DFT results

PBEsol on HSE06 geometries gives a N_O-B_Si pair in low quartz (SiO₂) (q = -1, S = 1/2, approximately C1 symmetry) a combined contribution of all boron atoms to the net spin magnetisation of 0.00 electrons, a combined contribution of all nitrogen atoms to the net spin magnetisation of 0.82 electrons, a combined contribution of all oxygen atoms to the net spin magnetisation of 0.16 electrons and a combined contribution of all silicon atoms to the net spin magnetisation of 0.03 electrons.
PBEsol on HSE06 geometries gives a B_Si-B_Si pair in beta-Si₃N₄ (q = -1, S = 1/2, approximate Cs symmetry) a combined contribution of all boron atoms to the net spin magnetisation of -0.01 electrons, a combined contribution of all nitrogen atoms to the net spin magnetisation of 1.00 electrons and a combined contribution of all silicon atoms to the net spin magnetisation of 0.01 electrons.
HSE gives a V_Ga-B_Ga pair in wurtzite GaN (Q = -1, S = 1, ~C1) a combined contribution of all boron atoms to the net spin magnetisation of -0.01 electrons, a combined contribution of all gallium atoms to the net spin magnetisation of -0.02 electrons and a combined contribution of all nitrogen atoms to the net spin magnetisation of 2.03 electrons.
r²SCAN on HSE06 geometries gives a Hᵢ-Hᵢ pair in h-BN (P6₃/mmc) (at the measured lattice, charge -1, spin 1/2, about C2h symmetry) (remark: this charge is never the stable one) a combined contribution of all boron atoms to the net spin magnetisation of 0.39 electrons, a combined contribution of all hydrogen atoms to the net spin magnetisation of 0.40 electrons and a combined contribution of all nitrogen atoms to the net spin magnetisation of 0.21 electrons.
DD-PBE0 on HSE06 geometries gives a V_C-B_C pair in diamond (C) (q = 0, S = 1/2, approximate Cs symmetry) (remark: may be spin-contaminated) a combined contribution of all boron atoms to the net spin magnetisation of -0.01 electrons and a combined contribution of all carbon atoms to the net spin magnetisation of 1.01 electrons.